First-principles data

Formula; Space group; Case; Functional; Remark; Substitution energy [eV]
beta-dimagnesium silicate; -; substitutional C on the Si site (C_{Si}), 1 in 8; r²SCAN; doubtful: the cell isn't fully relaxed; 6.5
orthorhombic Sn₃GaRh₄Ca₂; C222; substitutional Bi on the Sn site (Bi_{Sn}) (4-fold site), 1 in 9; HSE; -; 0.7
monoclinic Sn₄Ga₂In₅; C2/m; substitutional Ge on the Sn site (Ge_{Sn}) (8-fold site), 1 in 12; r²SCAN; -; 0.3
Ga4SnSb2Te; I-42m; P substituting for Te, 1 in 4; GGA-PBEsol; -; 0.2